Calculated properties

Bi5Y3O4 (No. 5), at the lattice parameters of Y3Sc5O4 | HSE06 | calculated bandgap 0.00 eV